Computed values

compound, symmetry, functional, remark, energy of formation [eV/atom]
LuSc2Co3C6, "C2, #5", r²SCAN, -, -0.43
Hf2NbCN2, "Imm2, #44", r²SCAN, -, -1.48
Bi3SbS4Te2, Cm, PET-OMAD-S+D3(BJ) (machine-learned potential), -, -0.39
Na2ThBrCl5, "Cm, #8", r2SCAN+D3(BJ)-ATM, -, -2.31
Li2CaSe2, "P-3m1, #164", r²SCAN, -, -1.80
ZrV2Al2, "P4/mbm, #127", HSE, -, -0.17
Sr2Pd3, Immm, BEEF-vdW, -, -0.65
CsRbLi4F6, Cmmm, TPSS, doubtful: it includes the strain energy of another functional's geometry, -2.80
ordered ZrTe0.75Se0.25, "I4mm, #107", rVV10, -, -0.88
BaSrZn, F-43m, AM05, -, 0.05
Ba2TaS2Se2, "I4/mmm, #139", LDA, -, -1.72
ordered Sr0.25Ca0.75RuP, "I4mm, #107", r2SCAN+SOC, doubtful: it includes the strain energy of another functional's geometry, -0.93
Cs2TaBiO6, "Fm-3m, #225", HSE, doubtful: it includes the strain energy of another functional's geometry, -1.67
Pd4AuIn, "C2/m, #12", PET-MAD-S 1.6 (machine-learned potential), -, -0.36
Pd2AgAl, P4/mmm, HSE, -, -0.75
GaSBr, "Pmn2_1, #31", BEEF-vdW, -, -0.89